Q: What does PBEsol (partly with r²SCAN force constants) + T-matrix and Boltzmann transport give for Sb on Ga's site in ZnInGaO4 (R3m) (ordered model, charge +2, no free-carrier scattering, 1e20 defects/cm³) (remark: the same calculation in r2SCAN missed its lab check on dopants that give free carriers; the real, disordered material conducts heat much less well)?
A: The mean phonon-defect scattering rate from the mass change alone (1.5 THz) is 0.39 ns⁻¹.